With rSCAN, we obtain for InGa3Al4N8 in P3m1 (remark: doubtful: it includes the strain energy of another functional's geometry) an enthalpy of formation of -1.01 eV per atom.